Compound & Symmetry & System & Functional & Remark & Result \\
\hline
Ca2Pd3Al & R-3m & - & HSE & - & elastic constant C33 163.7 GPa; elastic constant C44 19.83 GPa; Poisson's ratio (Hill average) 0.326; longitudinal speed of sound in a polycrystal 4.610 km/s; transverse speed of sound in a polycrystal 2.343 km/s; elastic Debye temperature 292.4 K \\
rhombohedral CaMgS$_{2}$ & R$\bar{3}$m & - & PET-MAD-S 1.6 (machine-learned potential) & - & volume 20.3 Å³ per atom \\
tetragonal S$_{4}$SnTi & I$\bar{4}$ & - & DFT-LDA & - & volume 23.4 Å³ per atom \\
trigonal PbS$_{3}$SnZn & P3m1 & - & HSE & doubtful: it includes the strain energy of another functional's geometry & formation energy -0.44 eV per atom \\
tetragonal Lu$_{2}$MoO$_{6}$ & I$\bar{4}$2m & - & B1WC & - & calculated band gap 4.96 eV \\
Tl4SbBi3 & P-43m & - & HSE12s & - & volume 39.7 Å³ per atom \\
tetragonal BO$_{4}$V & I4$_{1}$/amd & - & TASK & - & electron effective mass 4.84 electron masses \\
BaLaAu2Sn2 & C2/m & - & HSE & - & density of states within about 0.4 eV of the Fermi level 0.356 states/eV per atom \\
tetragonal CaGe$_{2}$IrRu & I$\bar{4}$m2 & - & GGA-PBEsol & - & density of states within about 0.2 eV of the Fermi level 0.497 states/eV per atom \\
orthorhombic CuNiZn & Imma & - & r²SCAN & - & density of states within about 0.2 eV of the Fermi level 0.526 states/eV per atom; Drude plasma energy (mean over directions) 5.798 eV; resistivity times mean free path, ρλ (mean over directions) 8.227 10⁻¹⁶ Ω m² \\
rhombohedral As$_{2}$In$_{5}$Sb$_{3}$ & R3m & +0.75% equibiaxial strain in (11$\bar{2}$0) & PET-OMAD-S (machine-learned potential) & without LO-TO splitting & highest zone-center phonon 204 cm⁻¹ \\
cubic CoMo$_{3}$ & Pm$\bar{3}$n & cell parameters taken from Mo$_{3}$Al & r²SCAN & - & density of states within about 0.2 eV of the Fermi level 0.821 states/eV per atom; spin polarisation near the Fermi level -24.13 %; largest spin moment on one atom 1.811 μB \\
cubic AlRu$_{2}$Si & Fm$\bar{3}$m & - & HSE & - & volume 12.5 Å³ per atom \\
monoclinic AuLaS$_{2}$ & P2$_{1}$/m & - & HSE & - & calculated smallest direct gap 2.275 eV \\
monoclinic HfIr$_{6}$Sc$_{4}$Ti & C2/m & +1% equibiaxial strain in (100) & r²SCAN & - & density of states within about 0.4 eV of the Fermi level 0.426 states/eV per atom; energy relative to the unstrained cell 3.204 meV/atom; mean in-plane stress, positive in tension 3.209 GPa \\
monoclinic AsIn$_{4}$PSb$_{2}$ & Cm & - & HSE & - & calculated band gap 0.00 eV \\
tetragonal AsDyORu & P4/nmm & cell parameters taken from LaRuAsO & HSE & - & magnetic moment 1.25 μB per atom \\
tetragonal Hf$_{2}$MoPd & P4/mmm & - & GGA-PBEsol & - & volume 17.6 Å³ per atom \\
L12 AlPt$_{3}$ & - & biaxially strained by +1.6% in the (110) plane, cell otherwise fixed & HISS+SOC & - & density of states within about 0.2 eV of the Fermi level 0.485 states/eV per atom; mean Fermi velocity 4.236 10⁵ m/s; energy relative to the unstrained cell 12.79 meV/atom; mean in-plane stress, positive in tension 8.611 GPa \\
hexagonal Al$_{2}$Cu$_{2}$YZr & P$\bar{6}$m2 & - & GGA-PBEsol & - & elastic constant C33 121.5 GPa; elastic constant C44 60.93 GPa; Poisson's ratio (Hill average) 0.262; longitudinal speed of sound in a polycrystal 5.564 km/s; transverse speed of sound in a polycrystal 3.161 km/s; elastic Debye temperature 399.5 K \\
monoclinic ScSn$_{4}$Y$_{2}$Zr & Cm & - & PET-MAD-S 1.6 (machine-learned potential) & - & formation energy -0.70 eV per atom \\
HfSnS4 & Cmmm & - & GGA-PBEsol & - & formation energy -0.88 eV per atom \\
rhombohedral Br$_{6}$SrTh & R$\bar{3}$ & +1% equibiaxial strain in (0001) & optB88-vdW & - & calculated smallest direct gap 3.903 eV \\
tetragonal CoNi$_{5}$ & P4/mmm & under uniaxial strain of +1.6% in the [110] direction, other dimensions fixed & HSE03 & doubtful: the cell isn't fully relaxed & calculated band gap 0.00 eV \\